a-In-Ga-Zn-O with an In:Ga:Zn atomic ratio of 3:1:1
functional: r²SCAN
remark: a learned potential made the glass
fraction of zinc atoms in 3-fold coordination: 4 %
fraction of zinc atoms in 4-fold coordination: 75 %
fraction of zinc atoms in 5-fold coordination: 20 %
fraction of zinc atoms in 6-fold coordination: 1 %

amorphous Ga-Zn oxide (Ga:Zn = 1:2)
functional: r²SCAN
remark: a learned potential made the glass
fraction of zinc atoms in 3-fold coordination: 4 %
fraction of zinc atoms in 4-fold coordination: 86 %
fraction of zinc atoms in 5-fold coordination: 11 %